{"formula": "gaseous SO2F2", "case": "name: sulfuryl fluoride", "xc": "binary-encounter-Bethe (BEB) theory on Hartree-Fock orbitals with an ωB97M-V threshold", "remark": "this method missed its lab check", "peak electron-impact total ionization cross section (TICS) [Å²]": 6.19}